Calculations on TiMoS3Se in P3m1 with PBE+D3(BJ) yield a formation energy of -1.05 eV/atom.
Calculations on AuTaO4 in P2/c with SevenNet-0 (machine-learned potential) yield a formation energy of -1.56 eV/atom.
With PBE+U, we obtain for Na4Eu2SiAs4 in Cc a formation energy of -0.68 eV/atom.
Calculations on PbBi2SnO6 in P4/mmm with LDA (remark: doubtful: it includes the strain energy of another functional's geometry) yield a formation energy of -0.83 eV/atom.
With PBEsol, we obtain for Ti3Co3GeSi2 in P-62m a formation energy of -0.79 eV/atom.
Calculations on CuSnO3 in C2/m with PBE yield a formation energy of -1.10 eV/atom.
Calculations on Sn2PbSi in R3m with PET-OMat-S (machine-learned potential) yield a formation energy of 0.22 eV/atom.
With SevenNet-l3i5 (machine-learned potential), we obtain for MgHgAsBr in P3m1 a formation energy of -0.48 eV/atom.
Calculations on Sm3NiCrO8 in P-1 with PBE+U yield a formation energy of -2.80 eV/atom.
With r2SCAN+D3(BJ)-ATM, we obtain for BiPO5 in Cc a formation energy of -1.55 eV/atom.
With r2SCAN, we obtain for Ta4InAlC2 in P-6m2 (remark: doubtful: it includes the strain energy of another functional's geometry) a formation energy of -0.54 eV/atom.
With PBEsol, we obtain for Sc2InGaSe6 in P-6m2 a formation energy of -0.90 eV/atom.
With r2SCAN+rVV10, we obtain for B3 zirconium(IV) carbide a formation energy of -0.43 eV/atom. When ZrC (B1, Fm-3m) is measured, the formation enthalpy is -181.7 kJ/mol (298 K).
Calculations on HfZrNb2O8 in Pm with SevenNet-l3i5 (machine-learned potential) (remark: doubtful: it relaxed to a cell whose proportions differ from the given one's by over 8%) yield a formation energy of -2.84 eV/atom.
Calculations on In3AlO6 in R32 (R3 order with 38% unlike pairs) with r2SCAN (remark: doubtful: it includes the strain energy of another functional's geometry) yield a formation energy of -2.18 eV/atom.
Calculations on CuGaSSe in Cc with SevenNet-0 (machine-learned potential) yield a formation energy of -0.53 eV/atom.
With PBE+D3, we obtain for RbAu3O2 in P-3m1 (remark: doubtful: it includes the strain energy of another functional's geometry) a formation energy of -0.21 eV/atom.
Calculations on CuAl3 in P63/mmc with PET-OMat-S (machine-learned potential) yield a formation energy of 0.01 eV/atom.
Calculations on barium metatitanate in P63/mmc with SevenNet-0 (machine-learned potential) yield a formation energy of -3.00 eV/atom. In experiments on BaTiO3 (tetragonal, P4mm), the formation enthalpy is -1641 kJ/mol.
With r2SCAN+rVV10, we obtain for Pt4SSeTe6 in Pm (remark: doubtful: it includes the strain energy of another functional's geometry) a formation energy of -0.30 eV/atom.
With SevenNet-l3i5 (machine-learned potential), we obtain for Y2Sc3N5 in R-3m a formation energy of -1.82 eV/atom.
With PBEsol, we obtain for SnZn2S3 in P3m1 a formation energy of -0.56 eV/atom.
Calculations on ordered Hf0.25Zr0.75N in Cmmm with PBE (remark: doubtful: it includes the strain energy of another functional's geometry) yield a formation energy of -1.95 eV/atom.
With vdW-DF-C09, we obtain for HfZrW4 in F-43m (remark: doubtful: it includes the strain energy of another functional's geometry) a formation energy of -0.13 eV/atom.
With r2SCAN, we obtain for Sc3NbN4 in Pm-3m a formation energy of -1.99 eV/atom.
With PW91, we obtain for Ga2PAs in R3m (remark: doubtful: it includes the strain energy of another functional's geometry) a formation energy of -0.37 eV/atom.
Calculations on HgCo2O3 in Cm with PBE yield a formation energy of -0.55 eV/atom.
Calculations on Ba2SrHf3O9 in P-3m1 with PBEsol yield a formation energy of -3.53 eV/atom.
Calculations on caesium lead chloride in I4/mcm with PBE+D3 yield a formation energy of -1.73 eV/atom.
With PBE, we obtain for Y2Sc4InN7 in R3m a formation energy of -1.50 eV/atom.
With PET-OMAD-S (machine-learned potential), we obtain for LaAgPb5 in P4/mmm a formation energy of -0.14 eV/atom.
With PBE, we obtain for Nb2MnFe in P4/mmm a formation energy of -0.10 eV/atom.